MgHg3S2Se2 in #156
functional: LDA
ΔH_f: -0.47 eV atom⁻¹

NbMn7O12 in Cm
functional: PBE+U
ΔH_f: -2.12 eV atom⁻¹

SrPbTi2O6 (strontium lead titanium oxide) in #107
functional: SevenNet-0 (machine-learned potential)
ΔH_f: -2.76 eV atom⁻¹

MnVO2F4 in P31
functional: PBE+U
ΔH_f: -2.61 eV atom⁻¹

In2GaSb2As in #44
functional: r²SCAN
ΔH_f: -0.25 eV atom⁻¹

Sn2Se3Te in #164
functional: LDA
ΔH_f: -0.29 eV atom⁻¹

paraelectric hexagonal YGaO3
functional: TPSS
remark: doubtful: it includes the strain energy of another functional's geometry
ΔH_f: -2.80 eV atom⁻¹

HfSnGe2O8 in #8
functional: MACE-MPA-0 (machine-learned potential)
ΔH_f: -2.20 eV atom⁻¹

LuTaO4 (lutetium tantalum oxide) in #115
functional: PBE
ΔH_f: -3.07 eV atom⁻¹

GaAlNSb in #160
functional: r2SCAN+rVV10
ΔH_f: -0.17 eV atom⁻¹

Ta3Mo2CrN6 (tantalum molybdenum chromium nitride) in #12
functional: PET-OMat-S (machine-learned potential)
ΔH_f: -0.74 eV atom⁻¹

CrMnBi2 intermetallic in #58
functional: SevenNet-l3i5 (machine-learned potential)
ΔH_f: 0.24 eV atom⁻¹

LaCu2 intermetallic in #191
functional: PBE
ΔH_f: -0.18 eV atom⁻¹

Mg2AgBiO4 (magnesium silver bismuth oxide) in #26
functional: MACE-MPA-0 (machine-learned potential)
ΔH_f: -1.61 eV atom⁻¹

CsRbI8 (cesium rubidium iodide) in #7
functional: PBEsol
remark: doubtful: it includes the strain energy of another functional's geometry
ΔH_f: -0.89 eV atom⁻¹

ZnS (zinc sulfide) in #194
functional: MACE-MPA-0+D3(BJ) (machine-learned potential)
ΔH_f: -0.62 eV atom⁻¹
experimental value: ZnS (zinc blende, F-43m): formation enthalpy -49.2 kcal/mol (298 K)